{"formula": "RhBr3", "sg": "C2/m", "case": "sheet, 3 layers", "xc": "rVV10", "remark": "doubtful", "harmonic mean of the directional hole effective masses [m₀]": 1.582}
{"formula": "Ag₃InLa₃ (001)", "sg": "P1̄, triclinic", "case": "14.6 Å slab", "xc": "r2SCAN", "vacuum work function [eV]": 3.0}
{"formula": "RhScZn₄", "sg": "F4̄3m, cubic", "case": "neutral missing Rh atom (VRh), 24-atom cell, μ_i = μ_i(pure element)", "xc": "r²SCAN+D3(BJ)-ATM", "remark": "doubtful", "energy of formation [eV]": 3.8}
{"formula": "Al₂CaS₂Se₂", "sg": "Cccm, orthorhombic", "case": "neutral missing Al atom (VAl), 56-site supercell", "xc": "r2SCAN", "net μ_spin per cell [Bohr magnetons]": 1, "largest on-site spin moment [Bohr magnetons]": 0.450}
{"formula": "KSbZn (112̄0)", "sg": "P6̄m2, hexagonal", "case": "9.0 Å slab", "xc": "LDA", "CBM depth below vacuum [eV]": 3.0}
{"formula": "CoIrW₆", "sg": "Pm3̄, cubic", "case": "neutral Co on the Ir site (CoIr), 32-site supercell", "xc": "PBEsol+DMFT", "max. long-lived d moment (PM state) [Bohr magnetons]": 0.567, "highest instantaneous on-site magnetic moment of the d electrons [Bohr magnetons]": 1.554}
{"formula": "N₃Y₄", "sg": "I4/mmm, tetragonal", "xc": "PBEsol", "density of states within about 0.2 eV of the Fermi energy [states/eV per atom]": 0.347}
{"formula": "Co₁₄FeGe", "sg": "P4/mmm, tetragonal", "case": "neutral Ge on the Co site (GeCo) (site 3 of 5), 32-atom cell, μ_i = μ_i(pure element)", "xc": "PBEsol", "energy of formation [eV]": -0.6}
{"formula": "La2CrGa6", "sg": "Fm-3m", "case": "neutral Ga-on-Cr antisite, 36-atom cell", "xc": "PBEsol", "remark": "not the ground state", "density of states within about 0.4 eV of the Fermi energy [states/eV per atom]": 0.432, "spin polarisation in the vicinity of the Fermi level [%]": 13.64, "largest on-site spin moment [Bohr magnetons]": 1.850}
{"formula": "rock-salt AsIn", "xc": "PBEsol", "density of states within about 0.2 eV of the Fermi energy [states/eV per atom]": 0.558, "average band velocity magnitude at E_F [10⁵ m/s]": 8.608}
{"formula": "Pb₂S₂SeSn", "sg": "Pm, monoclinic", "xc": "HSE06", "calculated max. energy gap near E_F [eV]": 0.426, "calculated energy separation between the highest filled and lowest empty states [eV]": 0.426}
{"formula": "Ag₂I₄Zn", "sg": "Pmn2₁, orthorhombic", "case": "Fe dopant on a Zn site (FeZn), sublattice concentration 1/4", "xc": "r²SCAN+rVV10", "ΔE_sub [eV]": 1.2}
{"formula": "IrMgScZr", "sg": "F4̄3m, cubic", "xc": "r2SCAN", "lattice parameter a [Å]": 6.700}
{"formula": "IrPdTa₁₀", "sg": "P1̄, triclinic", "xc": "SevenNet-0 (machine-learned potential)", "speed of sound (shear waves, polycrystal) [km/s]": 1.225, "Debye temperature Θ_D from the average sound velocity [K]": 159.2}
{"formula": "AlCr₂O₆Sc", "sg": "R3, rhombohedral", "case": "neutral Li interstitial defect (Liᵢ), 40-site supercell", "xc": "rev-vdW-DF2+U", "net μ_spin per cell [Bohr magnetons]": 23.01, "largest on-site spin moment [Bohr magnetons]": 2.966}
{"formula": "Ni₂Si₂TiW", "sg": "P2₁/m, monoclinic", "case": "Cu dopant on a Ni site (CuNi) (site 2 of 2), sublattice concentration 1/8", "xc": "optB86b-vdW", "density of states within about 0.4 eV of the Fermi energy [states/eV per atom]": 0.597}
{"formula": "LaYO3", "sg": "R-3", "xc": "PBEsol", "V/N [Å³ per atom]": 16}
{"formula": "Co₂MnMo", "sg": "P4/mmm, tetragonal", "case": "neutral missing Mo atom (VMo), 32-site supercell", "xc": "PBEsol", "density of states within about 0.4 eV of the Fermi energy [states/eV per atom]": 1.061, "spin polarisation in the vicinity of the Fermi level [%]": 0.46, "net μ_spin per cell [Bohr magnetons]": 11.38, "largest on-site spin moment [Bohr magnetons]": 2.054}
{"formula": "Nb4AlB", "sg": "P4/mcc", "case": "(101) surface, 3.9 Å film", "xc": "r²SCAN+rVV10", "vacuum work function [eV]": 3.9}
{"formula": "I₅Na₄Tl (010)", "sg": "Immm, orthorhombic", "case": "13.2 Å slab", "xc": "HSE06", "γ_surf [J m⁻²]": 0.1}
{"formula": "ordered InP₀.₂₅As₀.₇₅", "sg": "R3̄m, rhombohedral", "xc": "PBEsol", "elastic stiffness c33 [GPa]": 97.18, "elastic stiffness c44 [GPa]": 43.52, "Poisson's ratio from the Hill-averaged bulk and shear moduli": 0.329, "longitudinal wave velocity of the polycrystalline aggregate [km/s]": 4.086, "speed of sound (shear waves, polycrystal) [km/s]": 2.062, "Debye temperature Θ_D from the average sound velocity [K]": 245.7}
{"formula": "NbSeTi", "sg": "P4/nmm, tetragonal", "case": "P dopant on a Se site (PSe), sublattice concentration 1/8", "xc": "r²SCAN+D3(BJ)", "density of states within about 0.4 eV of the Fermi energy [states/eV per atom]": 0.611}
{"formula": "ordered Sc₀.₂In₀.₆Al₀.₂N (100)", "sg": "Imm2, orthorhombic", "case": "6.9 Å slab", "xc": "PBEsol", "CBM depth below vacuum [eV]": 4.4}
{"formula": "Ca₂Pd₃Sb (101̄0)", "sg": "P6₃/mmc, hexagonal", "case": "14.5 Å slab", "xc": "r2SCAN", "density of states within about 0.2 eV of the Fermi energy [states/eV per atom]": 0.492}
{"formula": "LiAg2SbSe4", "sg": "I-4", "case": "Zn substituting for Ag (site 2 of 2), 1 in 8", "xc": "r2SCAN", "lattice parameter a [Å]": 5.978, "unit cell dimension c [Å]": 11.88, "doped-site bond distance d_avg, averaged over the 4 nearest neighbours [Å]": 2.474, "change in average atomic volume [%]": -0.527}
{"formula": "Ag₂In₅Sr (100)", "sg": "Immm, orthorhombic", "case": "11.0 Å slab", "xc": "HSE06", "vacuum work function [eV]": 4.0}
{"formula": "CoPt₃ (110)", "sg": "Pmmm, orthorhombic", "case": "8.8 Å slab", "xc": "MEAM (force field)", "γ_surf [J m⁻²]": 1.8}
{"formula": "Ni₂Pt₂W (001)", "sg": "C2/m, monoclinic", "case": "8.6 Å slab", "xc": "HSE06", "density of states within about 0.2 eV of the Fermi energy [states/eV per atom]": 0.782}
{"formula": "GePb₄Te₅", "sg": "I4, tetragonal", "xc": "r²SCAN+rVV10", "ΔE_f [eV/atom]": -0.4}
{"formula": "F₄Pd", "sg": "I4₁md, tetragonal", "xc": "BLYP", "ΔE_f [eV/atom]": -1.4}
{"formula": "ordered In₀.₁₂₅Ga₀.₇₅Al₀.₁₂₅N", "sg": "F4̄3m, cubic", "xc": "RS-DDH", "calculated max. energy gap near E_F [eV]": 2.784, "calculated energy separation between the highest filled and lowest empty states [eV]": 2.784}
{"formula": "H₆IrLiRb₂", "sg": "P3̄m1, trigonal", "xc": "r2SCAN", "ΔE_f [eV/atom]": -0.5}